compound & system & theory & C-Sb bond length (4 nearest Sb atoms) [Å] & k$_{stretch}$(C–Sb) for the 4 nearest Sb atoms [eV/Å²] \\
\hline
gallium antimonide-I & C-for-Ga substitution, defect charge of +1 & hybrid DFT (HSE06) & 2.31 & 4.4 \\